## triclinic Hf2Ti2Te3Se3 [P-1, #2], superlattice, 2/2 stacking
PBEsol results
net magnetic moment μ: 0.05 Bohr magnetons per atom

## orthorhombic CrMnAs2 [Pmn21, #31]
LDA results
net magnetic moment μ: 0.77 Bohr magnetons per atom

## tetragonal FePt4Pd3 [I4/mmm, #139]
SOGGA results
net magnetic moment μ: 0.65 Bohr magnetons per atom

## orthorhombic PtPdCo3 [Imm2, #44]
r²SCAN results
net magnetic moment μ: 1.28 Bohr magnetons per atom